Computed values

[r2SCAN ΔSCF] InGaZnO4 in a low-density amorphous state at 4.75 g/cm³, O atom (neighbours Ga at 1.87 Å (which has 4 O), In at 2.11 Å (4 O), In at 2.12 Å (5 O); 3.29 Å from the defect) at an O vacancy (charge 0; the missing O was bonded to 3 In and 1 Ga; nearest metals In at 1.6 Å, In at 2.2 Å, In at 2.5 Å, Ga at 2.6 Å and Zn at 3.4 Å) (remark: not checked against measurements; a learned potential made the glass): core-level O 1s binding-energy shift (relative to its element's mean in the defect-free film) = -0.41 eV
[PBE0-D3(BJ)] gas-phase reaction WF2 → WF + F (remark: spin-orbit coupling is treated only roughly; a ground state's spin is unsure): bond dissociation enthalpy at 298 K = 557.1 kJ/mol, reaction entropy at 298 K and 1 bar = 143 J/(mol K)
[rev-vdW-DF2] H loss from cyclo[C(CH3)CH2CH2CH2CH2CH]* to the surface, giving cyclo[C(CH3)CH2CH2CH2CHCH]* + H*, on Mo(110): C-H distance in the transition state (breaking bond) = 1.52 Å, magnitude of the transition state's imaginary frequency (rigid slab) = 869 cm-1, net Bader charge on the adsorbate in the transition state = -0.83 e, zero-point correction to the forward barrier = -0.13 eV
[r2SCAN+rVV10//rev-vdW-DF2] NbSi2 (P6422), (10-10) surface, outer planes as cut: Si/Si2/Nb/Si2 at depths of 0.0/0.7/1.3/2.0 Å (remark: not checked against measurements): work function = 4.77 eV; vs experiment: NbSi2 (P6222): work function 4.18 eV (298 K)
[ωB97M-V//ωB97X-D3(BJ)] dissociative electron ionisation of an isolated NCl2Br molecule giving neutral NClBr, Cl⁺ and 2 outgoing electrons (remark: not checked against measurements): thermochemical threshold energy at 0 K = 14.54 eV
[rev-vdW-DF2//r2SCAN+rVV10] a-SiO2 (4.1 OH/nm²), reaction O-H* + TiI4 → O-TiI3* + HI, simulation cell cross-section 1.45 nm² (remark: r2SCAN+rVV10 missed its lab check on barriers; a lower path may exist; one patch of a glass that a learned potential made; the slab has a lower form): activation barrier (from the adsorbed state) = 0.28 eV, transition-state energy (relative to the separated reactants) = -0.28 eV
[r2SCAN+rVV10//rev-vdW-DF2] SiH4* → SiH3* + H* on the Mo/Si-terminated (110) surface of tetragonal MoSi2 (remark: not checked against measurements): reaction energy (each species adsorbed separately) = 0.13 eV
[DD-RSH-CAM] cubic strontium titanate, B_Ti: distance from the B atom to its nearest neighbour, O (charge +3) = 1.41 Å, displacement of the B atom from the lattice site (charge +3) = 0.95 Å, distance from the B atom to its nearest neighbour, O (charge -1) = 1.38 Å, displacement of the B atom from the lattice site (charge -1) = 1.05 Å